{"formula": "HfZr₂CN₂", "sg": "P3m1", "case": "S incorporated on the N sublattice (S_N) (next to 3 Hf and 3 Zr), 12.5% S", "xc": "r2SCAN", "density of states within about 0.4 eV of the Fermi level [states/eV per atom]": 0.257}
{"formula": "tetragonal PbTiO₃", "sg": "P4mm", "case": "Ga incorporated on the Pb sublattice (Ga_Pb), 12.5% Ga", "xc": "LDA", "net spin moment of the cell [μB]": 1, "largest spin moment on one atom [μB]": 0.499}
{"formula": "AgCuIn4", "sg": "I422", "case": "Li substituting for Ag, 1 in 4", "xc": "PBE", "substitution energy [eV]": -0.48}
{"formula": "ordered Na₀.₇₅Li₀.₂₅S", "sg": "P6̄m2", "case": "(112̄0) surface plane, 10.8 Å film", "xc": "vdW-DF", "calculated band gap [eV]": 1.25}
{"formula": "Ca2P", "sg": "R-3m", "case": "(11-20) surface, 18.7 Å film", "xc": "r2SCAN", "work function [eV]": 2.92}
{"formula": "WSiO4", "sg": "Cmmm", "xc": "PBEsol", "remark": "doubtful", "density of states within about 0.4 eV of the Fermi level [states/eV per atom]": 0.250}
{"formula": "Fe₄NiPd₃B₈", "sg": "Cm", "xc": "PBE", "density [g/cm³]": 8.082, "mean distance to the nearest neighbour [Å]": 1.982, "lattice constant a [Å]": 8.132, "lattice constant b [Å]": 6.280, "lattice constant c [Å]": 5.535, "β of the conventional cell [°]": 90.56}
{"formula": "h-TiAl₂", "case": "neutral Ti on the Al site (Ti_Al) (site 1 of 3), 36-atom cell", "xc": "PBE", "density of states within about 0.4 eV of the Fermi level [states/eV per atom]": 0.588}
{"formula": "InGaAl₂N₄", "sg": "Cm", "xc": "r2SCAN", "lattice constant a [Å]": 11.88, "lattice constant b [Å]": 3.225, "lattice constant c [Å]": 5.614, "density [g/cm³]": 5.149, "mean distance to the nearest neighbour [Å]": 1.926, "β of the conventional cell [°]": 118.0}
{"formula": "Li₄SiGeO₆", "sg": "Cm", "xc": "PW91", "volume [Å³/atom]": 10.7}
{"formula": "TiTaWN₃", "sg": "P3m1", "xc": "r2SCAN", "lattice constant a [Å]": 2.894, "lattice constant c [Å]": 8.494}
{"formula": "Ba2ZnGe2O7", "sg": "P-421m", "case": "Sb substituting for Ge, 1 in 4", "xc": "r2SCAN", "net spin moment of the cell [μB]": 0.999, "largest spin moment on one atom [μB]": 0.205}
{"formula": "C", "sg": "Fmmm", "case": "N at a substitutional site (N_C), 1 in 48", "xc": "SCC-DFTB+LJ (tight binding)", "remark": "doubtful", "net spin moment of the cell [μB]": 0.000, "largest spin moment on one atom [μB]": 0.000}
{"formula": "ordered Hf₀.₇₅Zr₀.₂₅O₂", "sg": "Pmm2", "xc": "vdW-DF", "calculated widest gap near the Fermi level [eV]": 4.462, "calculated gap between filled and empty levels [eV]": 4.462}
{"formula": "Ta₂O₅", "sg": "Cmmm", "case": "(010) surface plane, 12.9 Å film", "xc": "PBE", "ionization energy [eV]": 5.55}
{"formula": "diamond-cubic Ge", "sg": "Fd-3m", "case": "(111) surface, 13.3 Å film, hydrogen-capped", "xc": "HSEsol", "ionization energy [eV]": 4.82}
{"formula": "ScGaAl₂N₄", "sg": "P4mm", "xc": "PBE", "lattice constant a [Å]": 3.030, "lattice constant c [Å]": 8.428, "density [g/cm³]": 4.821, "mean distance to the nearest neighbour [Å]": 2.022, "mean distance from Sc to its 6 nearest neighbours [Å]": 2.173}
{"formula": "LaYSi", "sg": "I4/mmm", "case": "(100) surface plane, 4.4 Å film", "xc": "PBEsol", "work function [eV]": 2.74}
{"formula": "MnBi", "sg": "P6₃/mmc", "case": "(101̄0) surface plane, 11.0 Å film", "xc": "PBEsol", "work function [eV]": 4.31}
{"formula": "Y₃InP₄", "sg": "Pm3̄m", "xc": "r2SCAN", "remark": "doubtful", "formation energy [eV/atom]": -1.37}
{"formula": "ordered Mg₀.₇₅Zn₀.₂₅I₂", "sg": "P3̄m1", "xc": "LDA", "mean electron effective mass [m_e]": 0.48}
{"formula": "HfNi₃", "sg": "R3̄m", "case": "(0001) surface plane, 12.7 Å film", "xc": "SevenNet-0 (machine-learned potential)", "surface energy [J/m2]": 1.80}
{"formula": "GaAlAsSb", "sg": "R3m", "case": "(112̄0) surface plane, 6.3 Å film", "xc": "HSE06@PBE", "calculated band gap [eV]": 0.66}
{"formula": "t-LaNbO₄", "case": "neutral missing O atom (v_O), 24-atom cell", "xc": "PBEsol", "mean outward shift of the defect site's first shell of neighbours [Å]": -0.066, "largest shift of a host atom [Å]": 0.181}
{"formula": "WMoSi4", "sg": "Cmme", "case": "(110) surface, 5.9 Å film", "xc": "PBE", "density of states within about 0.2 eV of the Fermi level [states/eV per atom]": 0.448}
{"formula": "c-BP", "case": "(110) surface plane, 11.3 Å film", "xc": "PBEsol", "remark": "doubtful: it includes the strain energy of another functional's geometry", "surface energy [J/m2]": 2.19}
{"formula": "dhcp Co", "case": "(0001) surface plane, 9.9 Å film", "xc": "WC", "density of states within about 0.2 eV of the Fermi level [states/eV per atom]": 0.946, "spin polarisation near the Fermi level [%]": -65.75, "largest spin moment on one atom [μB]": 1.715}
{"formula": "YScInN3", "sg": "P3m1", "case": "(11-20) surface, 10.1 Å film", "xc": "PET-OMAD-S+D3(BJ) (machine-learned potential)", "surface energy [J/m2]": 2.66}
{"formula": "In₃GaSe₂S₂", "sg": "P3m1", "case": "under -3% of biaxial strain in the (0001) plane", "xc": "PBE+D4", "calculated widest gap near the Fermi level [eV]": 1.088, "calculated gap between filled and empty levels [eV]": 1.088}
{"formula": "ordered Ge₀.₅Si₀.₅O₂", "sg": "Pmn2₁", "case": "(100) surface plane, 5.6 Å film", "xc": "PBE+D3(BJ)", "electron affinity [eV]": 5.24}
{"formula": "SiGe", "sg": "Pm", "xc": "PBE", "lattice constant a [Å]": 6.855, "lattice constant b [Å]": 3.962, "lattice constant c [Å]": 12.99}
{"formula": "In₄GaAs₂Sb₃", "sg": "Cm", "case": "neutral missing In atom (v_In) (next to 1 As and 3 Sb), 30-atom cell", "xc": "HSEsol", "remark": "doubtful", "net spin moment of the cell [μB]": 0.969}